At the r²SCAN level, the (221) surface of PtSi15B8P8 in C2 shows a surface energy of 1.51 J/m².